compound & space group & system & method & remark & result \\
\hline
Br$_4$I$_3$Rb$_8$ & C2/m, no. 12 & - & HSE & - & calculated energy band gap 0.49 eV \\
Na2OsO4 & P-62m & 189Os Mössbauer spectrum & r²SCAN & - & Os Mössbauer quadrupole coupling constant e²qQ 8.71 mm/s; osmium electric field gradient (V$_{zz}$) 12.2 ×10²¹ V/m²; EFG asymmetry (Os) 0.07 \\
O3-NaTiS2 & R-3m & - & r2SCAN with spin–orbit coupling & - & titanium orbital moment m$_{orb}$ for S ∥ c -0.015 Bohr magnetons \\
InSiTe & R-3m, no. 166 & V$_\text{In}^{0}$, In-rich chemical potentials & r2SCAN+rVV10 & ends as another defect, in which one Si atom has moved into the empty site & ΔE$_f$ 1.36 eV \\
CaIrSi$_2$Tc & I-4m2, no. 119 & - & r²SCAN & - & iridium electric field gradient (V$_{zz}$) 30.2 ×10²¹ V/m²; EFG asymmetry (Ir) 0.00; magnitude of the Ir quadrupole coupling constant 595 MHz; max. NQR freq. (Ir) 298 MHz \\
Fe$_3$HfTa$_2$ & P4/mmm, no. 123 & - & r2SCAN with spin–orbit coupling & - & tantalum orbital moment m$_{orb}$ for S ∥ c -0.014 Bohr magnetons; orbital moment per Hf atom (M ∥ a) -0.022 Bohr magnetons \\
orthorhombic In$_4$Se$_3$(100) deposited on rhombohedral GeSb$_2$Te$_4$(0001) & - & - & r2SCAN+rVV10 with HSE06 band edges & this method missed its lab check & valence band offset (In$_4$Se$_3$ relative to GeSb$_2$Te$_4$) 0.11 eV; conduction band offset (In$_4$Se$_3$ relative to GeSb$_2$Te$_4$) 0.60 eV \\
NbPt$_8$Ta$_2$ & C2/m, no. 12 & - & r²SCAN & - & EFG asymmetry (Ta) 0.26 \\
AlCaPtSr & R3m, no. 160 & - & r2SCAN+rVV10 & - & platinum electric field gradient (V$_{zz}$) 13.6 ×10²¹ V/m²; EFG asymmetry (Pt) 0.00 \\
amorphous Si$_{0.54}$La$_{0.39}$Mg$_{0.07}$O$_x$ & - & - & r2SCAN+U with HSE06's shift & a learned potential made the glass & calculated Tauc gap energy E$_T$ 6.154 eV; index of refraction (n) for 633 nm light 1.771 \\
LiMoS2 & P-1 & - & r2SCAN shifted to the HSE06 gap & - & direct optical absorption coefficient α at λ = 589 nm 20 per μm; photovoltaic efficiency limit of a 0.5 μm film from direct optical transitions 28.3 % \\
BaAgVS4 & P21/m & - & HSE06 with spin–orbit coupling & - & S (undoped, 900 K) 343 uV/K \\
alpha-germanium(IV) nitride & - & Ge$_\text{i}$, in equilibrium with the host's decomposition products & r2SCAN with HSE06 band edges & - & formation energy at the VBM for charge state +3 -1.08 eV; formation energy at the VBM for charge state +1 1.18 eV \\
L11 PtCu & R-3m & neutral Pt vacancy, Pt-rich & r²SCAN & - & unrelaxed E$_{form}$ 1.97 eV \\
AuCa$_2$Rh & P4/mmm, no. 123 & - & r²SCAN & - & gold electric field gradient (V$_{zz}$) -5.25 ×10²¹ V/m²; EFG asymmetry (Au) 0.00; magnitude of the Au quadrupole coupling constant 69.4 MHz; max. NQR freq. (Au) 34.7 MHz \\
B2CS & I-42d & interstitial B & r2SCAN with HSE06 band edges & further charges may be stable & trap level E$_t$ − E$_v$ (0/+1) 1.31 eV; trap depth E$_c$ − E$_t$ (0/+1) 0.91 eV \\
MnP4 & Cc & - & HSE06 with spin–orbit coupling & - & Seebeck coefficient α (undoped, direction of maximum σ, T = 900 K) -78 uV/K \\
FeMnTi$_4$ & P4/mmm, no. 123 & - & r2SCAN with spin–orbit coupling & - & iron orbital moment m$_{orb}$ for S ∥ c 0.027 Bohr magnetons; orbital moment per Fe atom (M ∥ a) 0.028 Bohr magnetons \\
AuCo$_2$FeN & P4/mmm, no. 123 & Mössbauer hyperfine parameters of 197Au & r²SCAN & - & quadrupole splitting ΔE$_Q$ of Au 0.23 mm/s; gold electric field gradient (V$_{zz}$) 2.14 ×10²¹ V/m²; EFG asymmetry (Au) 0.00 \\
F$_2$NaO$_2$V & P2$_1$, no. 4 & Cl$_\text{O}$, Wyckoff position 2a (0.22, 0.04, 0.56) & r2SCAN with HSE06 band edges & further charges may be stable & classical hole capture barrier (q = 0) 1.02 eV \\
Ag$_2$CrO$_6$P & C2/m, no. 12 & - & r2SCAN+U shifted to the HSE06 gap & - & direct optical absorption coefficient α at λ = 589 nm 9.5 per μm \\
tetragonal AlGaAs$_2$(001) [zincblende (100)] deposited on rock-salt NdN(100) & - & - & r2SCAN+rVV10 with HSE06 band edges & 4f levels left out; this method missed its lab check & valence band offset (AlGaAs$_2$ relative to NdN) 0.49 eV \\
BiHf$_2$ & I4/mmm, no. 139 & - & r²SCAN & - & distance to the convex hull 41 meV atom⁻¹; cohesive energy 5.17 eV atom⁻¹; density of states at the Fermi level 0.62 per eV per atom; bare electronic specific heat coefficient γ 4.38 mJ/(mol K²); calculated density 13.73 g/cm3; formation energy with SOC -0.141 eV atom⁻¹ \\
ZnAl2S4(100) [Fd-3m]/BaNiO3(11-20) [P63/mmc] heterojunction & - & - & r2SCAN+rVV10 with HSE06 band edges & this method missed its lab check & valence band offset (ZnAl$_2$S$_4$ relative to BaNiO$_3$) 1.94 eV; conduction band offset (ZnAl$_2$S$_4$ relative to BaNiO$_3$) 2.18 eV \\